Calculated properties

the O interstitial at the SiO2/Si0.5Ge0.5(001) interface (Si0.5Ge0.5 strained to Si) (1.0 Å into the Si0.5Ge0.5 from interface 2, bonded to 2 Si at charge 0, Fermi level at the VBM of Si0.5Ge0.5, against O2 molecules) was studied in r2SCAN (remark: one site in one model; not converged with the cell's size; not checked against measurements), where its E_f (q = 0) equals -3.94 eV. Within PBEsol (partly with r2SCAN force constants) + T-matrix and Boltzmann transport, substitutional Be on the Ga site (BeGa) in rhombohedral ZnInGaO4 in R3m, no. 160 (ordered structure, charge state +1, phonon-carrier scattering neglected, defect concentration 1×10²⁰ cm⁻³, directionally averaged) (remark: the same calculation in r2SCAN missed its lab check on dopants that give free carriers; the real, disordered material conducts heat much less well) is found to have a κ_lat at 300 K with the defects modeled as pure mass disorder of 22.0 W m-1 K-1. A complex of substitutional Si on the Hf site and a missing O atom (SiHf–VO) in HfZrO4 in Pc, no. 7 (O site, CN = 2 Hf + 2 Zr, ⟨d⟩ = 2.19 Å, M = 1 μB (q = +1) and 0 μB (q = 0), metastable geometry for q = 0) was studied in HISS (remark: one charge is never the lowest (negative U); the host also self-traps holes; such values missed their lab check), where its vertical optical emission energy, defect to valence band, charge 0 before capture equals 3.90 eV and its vertical hole photoionization energy of the defect in charge state +1 equals 5.80 eV. a free-standing (101) film of 6 cation layers cut from tetragonal (P42/nmc) ZrO2 (indexed on a 3.6 × 3.6 × 5.2 Å cell, bare, doped with 1 Al for Zr and 1 F for O per 45 Å² cell, dopants in the outermost cation layer) was studied in LDA on r2SCAN+rVV10 geometries (remark: not checked against measurements), where its ΔE_sol per Al dopant, α-Al2O3 + HF → m-ZrO2 + H2O equals -0.692 eV per Al and its change in E_vac(dopant side) − E_vac(far side) due to doping equals 0.10 eV. Within r2SCAN+rVV10, the band of the skeletal bend at CH bonded to two C and Hf (mixed with the skeletal bend at Hf bonded to five C, N and two O; bend of CH bonded to two C and Hf; 2 modes per cell) at the reacting site before the step O-H* + (O)2Hf(C5H5)(NMe2)* → (O)3Hf(C5H5)* + HNMe2 (earlier: HfCp(NMe2)3 binds at O-H and loses NMe2 as HNMe2, then the grafted group loses NMe2 as HNMe2 to another O-H) on amorphous SiO2 with 4.1 OH/nm² (cell covering 1.5 square nanometres) (remark: such values missed their lab check in r2SCAN+rVV10; one small patch, and a learned potential made the glass) is found to have an ω_harm (intensity-weighted mean) of 860 1/cm. the aqueous equilibrium [Ce(C2H5O7P2)(H2O)6] ⇌ [Ce(C2H4O7P2)(H2O)4]⁻ + 2 H2O + H⁺ (ligand, in any protonation state: 1-hydroxyethane-1,1-diphosphonate) was studied in ωB97M-V/SMD//B3LYP-D4 with no outer waters and a literature proton hydration energy (remark: this method missed its lab check; the method's mean absolute error on like measurements is 4.1 log units), where its pK_a at 25 °C equals 8.8 and its Δ_rG° at 25 °C equals 50.5 kJ mol⁻¹. Within r2SCAN+rVV10, the ligand transfer F* + BBr3 → Br* + BFBr2, which hands Br to a top Zn atom (originally bonded to 5 F) on ZnF2(110) facet (simulation cell with a 1.65 nm² cross-section parallel to the surface) (remark: the product has a lower form) is found to have a Br-Zn distance of the newly formed bond in the product of 2.47 Å. A missing S atom (VS) in zincblende ZnS (M_tot = 0 μ_B at q = +2, M_tot = 1 μ_B at q = +1) was studied in r2SCAN (remark: one charge is never the lowest (negative U); such values missed their lab check), where its luminescence band width at 0 K for capture of a hole by the defect with charge +1 equals 0.29 eV. Al(CH3)2(ads) on (Al,Co)-terminated CoAl(110) with Cl preadsorbed at 6.6 nm⁻² (0.91 nm² of surface per periodic cell) was studied in optB88-vdW//rev-vdW-DF2 (remark: the same calculation in rev-vdW-DF2 missed its lab check on clean surfaces; an adsorbed state may be short-lived; it binds differently on the clean surface), where its adsorption energy difference from the bare surface (positive if weaker) equals -0.05 eV. Mo substituting for Ru at the Σ3 (111)[1-10] symmetric tilt grain boundary in CsCl-type RuAl (1.62 solute atoms per nm²) was studied in RPBE (remark: not checked against measurements), where its most-stable-site segregation energy, bulk RuAl same-site reference, negative when bound equals -0.75 eV. Within LAK with a full core hole on r2SCAN geometries, an O atom (neighbours In at 2.07 Å (which has 5 O), In at 2.12 Å (6 O), In at 2.15 Å (6 O); 2.21 Å from the defect) at an O vacancy (charge +2; the missing O was bonded to 3 In; nearest metals In at 2.0 Å, In at 2.1 Å, In at 2.2 Å, In at 3.4 Å and In at 3.6 Å) in amorphous In2O3 (broadened by 1 eV, energy scale aligned to the experimental peak of ZnO) (remark: not checked against measurements; a learned potential made the glass) is found to have an O K-edge XAS peak cross-section (1st of 3 peaks) of 1.08 Mb, a cross section at the 2nd of 3 maxima in the O K-edge NEXAFS of 0.82 Mb and an O K-edge absorption cross section at the 3rd of 3 peaks of 0.45 Mb. Within RPBE//r2SCAN+rVV10, the etch step (*Ge)GeHF2 + HF(g) → *GeH + GeHF3(g) (HF breaking the last Ge-Ge back bond) on (111)-oriented germanium in which every top surface atom carries one H atom (computational cell spanning 1.25 nm² in the surface plane) (remark: r2SCAN+rVV10 missed its lab check on barriers) is found to have a barrier height ΔE‡ above the adsorbed pre-reaction complex of 1.93 eV, a TS energy relative to isolated reactants of 1.79 eV and an activation energy of the reverse reaction starting from the adsorbed products of 1.76 eV. Within r2SCAN+rVV10, a supported Ta2 cluster on the bare (10-10) facet of ZnO in the wurtzite (B4) structure (most stable structure found, including reactions with the surface) (remark: this method missed its lab check; may include a change of the surface itself; it reacts with the surface, and a lower structure may well be missing) is found to have a cluster binding energy per atom vs. separated adatoms on the surface (positive = bound) of 0.05 eV. polar orthorhombic (Pca21) Hf0.5Zr0.5O2 with Ba on 3.12% of the cation sites and compensating vacancies on 1.56% of the O sites ((001) film at -1% biaxial strain, one quasi-random Zr16Hf15BaO63 cell, lowest unconstrained path found for polarization reversal in 32 formula units) was studied in LDA (remark: not checked against measurements), where its energy barrier for polarization reversal equals 33.0 meV per formula unit. CHOH adsorbed on Mo(110) precovered with 2.9 (CH3)3CN per nm² (1.75 nm² cell) was studied in rev-vdW-DF2, where its q_ads (Bader) equals -0.80 e, its work function shift upon adsorption equals -0.02 eV and its largest harmonic frequency of the adsorbed species equals 3518 1/cm. AlH2(Me-amd)/Co(0001) (Me-amd: N,N'-dimethylacetamidinate) was studied in rev-vdW-DF2 (remark: this method missed its lab check), where its adsorption energy (negative values indicate binding) equals -2.32 eV and its E_form using solid Al and CH4, NH3 and H2 gases as references equals 1.78 eV. Within r2SCAN, cubic Al3Sc in Pm-3m, no. 221 (L1_2, 8 GPa constant pressure, shear in the [11-2] direction on the (111) plane, other stress components relaxed, stress and strain referenced to the state under pressure) is found to have a minimum acoustic wave modulus ρv_min² (17.5% shear strain) of 9.0 GPa. Within r2SCAN, substitutional Rh on the Mg site (RhMg) in periclase (MgO) (M_tot = 1 μ_B at q = +2, M_tot = 0 μ_B at q = +1) (remark: the carrier changes its orbital on the way; from an extrapolated curve; such barriers missed their lab check, and real ones can be far lower) is found to have a classical h⁺ capture barrier (CCD curve crossing, q_initial = +1) of 0.16 eV and an E_b (Marcus), hole capture, q = +1 of 0.16 eV. a single manganese adatom supported on monolayer HfSe2 in the 1T phase was studied in transition-state theory on r2SCAN+rVV10 (remark: this method missed its lab check on barriers; may depend on the cell and k-mesh), where its single-path hopping rate in the most favorable direction at 25 °C equals 2500 s⁻¹, its single-path hopping rate in the most favorable direction at 100 °C equals 170000 s⁻¹, its single-path hopping rate in the most favorable direction at 250 °C equals 2.2e+07 s⁻¹ and its single-path hopping rate in the most favorable direction at 400 °C equals 3.2e+08 s⁻¹. an arsenic vacancy with H added, close to the interface between Al2O3 and In-terminated InAs(001) (InAs side, 2.0 Å from interface 1, i.e. the upper (001) face of InAs with cation termination meeting Al2O3) was studied in HSE06 (remark: one site in one model; a metastable level; includes a wider rearrangement of the stack; its depth differs with its charge; this method missed its lab check), where its (+1/0) charge transition level above the VBM of InAs equals 0.20 eV. An O atom (neighbours Ga at 1.81 Å (which has 4 O), Ga at 1.89 Å (4 O), Zn at 1.95 Å (4 O); 3.24 Å from the defect) at an O vacancy with one H 2.4 Å away (charge -1; as H on metal; the missing O was bonded to 1 In, 1 Ga and 2 Zn; the metals nearest to the vacant site are Zn at 1.5 Å, Zn at 1.6 Å, In at 2.0 Å, Ga at 3.0 Å and Ga at 3.6 Å) in amorphous multicomponent oxide with In, Ga and Zn cations in a mole ratio of 1:1:2 was studied in r2SCAN ΔSCF (remark: not checked against measurements; a learned potential made the glass; it may ionize in a larger cell; metals trap two of the electrons, and in HSE06 such forms are almost never as stable as charge +1; includes a lasting rearrangement of the glass; without the cell's charged background, about 0.2 eV higher per unit of positive charge), where its O 1s core-level binding energy shift relative to the O average in the defect-free film equals 0.18 eV. An In atom (bonded to 6 O; 3.65 Å from the defect) at an O vacancy (charge 0; the missing O was bonded to 3 Ga; nearest metals Ga at 1.5 Å, Ga at 1.8 Å, Ga at 2.4 Å, Ga at 2.9 Å and In at 3.6 Å) in amorphous InGaO_x (In/Ga = 1/5) was studied in r2SCAN (remark: not checked against measurements; a learned potential made the glass; with the core hole its sign may differ), where its initial-state ΔBE(In 1s) vs. the In mean in the defect-free film equals -0.38 eV and its initial-state indium 1s core-electron binding energy minus that of the same atom without the defect equals 0.06 eV. A complex of substitutional B on the Al site and a missing N atom (BAl–VN) in wurtzite AlN (charge +2, spin 1/2, about Cs symmetry, nucleus: Al with 4 N at 1.88 to 1.91 Å, 3.0 Å from the atom with the most spin, mean of 2 alike) was studied in r2SCAN on HSE06 geometries, where its Voronoi spin population of the atom equals 0.005 electrons. Within optB88-vdW//rev-vdW-DF2, N2O* → NO* + N* on Ru(0001) already carrying 9.8 × 10¹⁴ O adatoms/cm² (1.02 nm² of surface per periodic cell) (remark: the same calculation in rev-vdW-DF2 missed its lab check on clean surfaces' barriers; the barrier may be too high, as the path starts above the reactants' lowest state) is found to have a forward activation barrier from the adsorbed reactant of 0.89 eV, a transition-state energy relative to the separately adsorbed products of 1.76 eV, a TS energy vs. gas-phase reactant of 0.16 eV and a transition-state energy relative to that on the clean surface, both referenced to the gas phase of 1.31 eV. a T-phase (P4mm) PbTiO3 (001) layer between two grounded Ir (001) contacts (16 cation layers, TiO2 below, PbO above, fcc Ir lattice-matched to the film, abrupt interfaces, monodomain) was studied in r2SCAN+rVV10 (remark: not checked against measurements), where its areal energy difference ΔE/A (polarised up minus polarised down) equals -1.11 J/m^2. Within r2SCAN, an O atom (bonded to 2 Ga and 1 Zn at 1.84 to 2.05 Å) in amorphous GaZnO_x (Ga/Zn = 2/1) (melt-quench model no. 5, without defects) (remark: such values missed their lab check; a learned potential made the glass) is found to have a ¹⁷O quadrupole coupling constant (C_Q) of -5.16 MHz and an EFG asymmetry parameter η of 0.76. Fe solute in hexagonal HfB2 in P6/mmm, no. 191 (element-rich limits at μ_i = μ_i(pure element) or where a vacancy formation energy reaches zero, other compounds neglected) was studied in RPBE on r2SCAN geometries (remark: the same calculation in r2SCAN missed its lab check; may not be converged with the cell's size; this route is in doubt), where its activation energy for Hf-vacancy-mediated diffusion at equilibrium under Hf-rich conditions, referenced to the most stable site equals 10.36 eV and its equilibrium activation energy for diffusion by the Hf vacancy mechanism, relative to its most stable site (B-rich limit) equals 6.23 eV. Within PW6B95-D3(BJ)//ωB97X-D3(BJ), the homogeneous gas-phase reaction of the Ta(N(CH3)2)5 precursor with SiH2Cl2 (silylated product Ta(N(CH3)2)4(SiHCl2), byproduct HN(CH3)2) (remark: not checked against measurements) is found to have a 298 K enthalpy of the transition structure for elementary step 1 of 2 on the singlet PES relative to infinitely separated reactants of 65.9 kJ mol⁻¹. Within binary-encounter-Bethe (BEB) theory on Hartree-Fock orbitals with an ωB97M-V threshold, gaseous GaH2(NHMe) (name: dihydrido(methylamido)gallium) (remark: this method missed its lab check) is found to have a σ_max (total electron-impact ionization) of 9.00 Å². the reactant complex of the gas-phase oxidative addition Ru(tmm)(CO)2 + SiHCl3 → RuH(SiCl3)(tmm)(CO)2 (singlet; tmm: trimethylenemethane) was studied in r2SCAN-D4//ωB97X-D3(BJ) (remark: not checked against measurements), where its enthalpy relative to the separated reactants at 298 K equals -57.9 kJ mol⁻¹. A Nb atom (bonded to 5 Cl, and to O of the surface) of intact adsorbed NbCl5 on hydroxylated α-Al2O3 (0001) facet with bridge-bonded OH at a surface concentration of 15.3/nm² (adsorbed at an areal density of 0.73/nm²) was studied in r2SCAN ΔSCF on r2SCAN+rVV10 geometries (remark: not checked against measurements; a bond of the surface opens; less sure for a transition metal in a compound), where its initial-state term of ΔE_B(Nb 3d5/2) relative to Nb attached to 5 Cl in NbCl5 gas equals -1.33 eV. gaseous SeMePh (name: methyl(phenyl)selenium) was studied in ωB97X-D3(BJ), where its min. Se-C distance (centre to ligand) equals 1.903 Å, its longest Se(center)–C(ligand) distance equals 1.929 Å and its θ(C–Se–C) equals 100 degrees.